Simulation summary

Compound & Space group & Method & Remark & Result \\
\hline
Sn2Pb6Se6TeS & Imm2 & r²SCAN & - & density ρ 7.446 g/cm3; mean nearest-neighbor separation 2.972 Å; a 8.720 Å; cell length b 8.723 Å; cell parameter along the c axis 12.40 Å; average distance from the Pb site to its 6 nearest neighbors 3.101 Å \\
Ta4AlW5 & P4/mmm & r²SCAN & - & density ρ 16.78 g/cm3; mean nearest-neighbor separation 2.768 Å; a 3.277 Å; cell parameter along the c axis 15.39 Å; average distance from the Al site to its 8 nearest neighbors 2.686 Å \\
KBaP & F-43m & SCAN+rVV10 & - & median optical transition energy 3.872 eV \\
K₂CdGeSe₃S & No. 36 & LDA & doubtful: it includes the strain energy of another functional's geometry & energy relative to the ordered Cm structure -0.918 meV per atom \\